Simulation summary

ωB97M-V//ωB97X-D3(BJ) run on gas-phase dissociation Sc(vinyl)Cl2⁻ (rearranged) → ScCl2⁻ + C2H3 (remark: not checked against measurements) finished: energy of dissociation at 0 K = 3.22 eV
ωB97M-V//ωB97X-D3(BJ) run on the gas-phase dissociation GaCl2(AsH3)⁺ → GaCl2⁺ + AsH3 (remark: not checked against measurements) finished: energy of dissociation at 0 K = 1.67 eV
ωB97M-V//ωB97X-D3(BJ) run on the gas-phase dissociation Mo(NtBu)Cl2⁻ → Mo(NtBu)Cl + Cl⁻ (remark: not checked against measurements; a ground state's spin is unsure) finished: energy of dissociation at 0 K = 2.24 eV
ωB97M-V//ωB97X-D3(BJ) run on gas-phase dissociation AlCl3(py)⁺ → AlCl3⁺ + pyridine, py: pyridine (remark: not checked against measurements) finished: energy of dissociation at 0 K = 3.35 eV
ωB97M-V//ωB97X-D3(BJ) run on gas-phase dissociation GaMeI2⁻ → GaI2⁻ + CH3 (remark: not checked against measurements) finished: energy of dissociation at 0 K = 1.22 eV
ωB97M-V//ωB97X-D3(BJ) run on gas-phase fragmentation [CH2FCH2]⁺ (rearranged structure) → H⁺ + C2H3F, parent molecule: 2-fluoroethyl radical (remark: not checked against measurements) finished: energy of dissociation at 0 K = 7.22 eV
ωB97M-V//ωB97X-D3(BJ) run on gas-phase fragmentation of the Ru(CO)2(N2)⁻ anion to Ru(CO)2⁻ and neutral N2 (remark: not checked against measurements) finished: energy of dissociation at 0 K = 0.87 eV
ωB97M-V//ωB97X-D3(BJ) run on the gas-phase dissociation Sn(CF3)⁺ → Sn + CF3⁺ (remark: not checked against measurements; an atom's spin-orbit lowering may be too small) finished: energy of dissociation at 0 K = 3.58 eV